Computed values

According to PBEsol on HSE06 geometries, interstitial Ti in 4H-SiC in P63mc (4H polytype, charge +1, spin 3/2, about C3v symmetry, nucleus: C with 4 Si at 1.84 to 1.98 Å and 1 Ti at 2.12 Å, 2.12 Å from the atom with the most spin, mean of 3 alike) has an isotropic ¹³C hyperfine coupling constant of -1.27 MHz, a b(¹³C) (where A∥ = a + 2b) of -1.25 MHz and a Voronoi spin population of the atom of 0.144 electrons.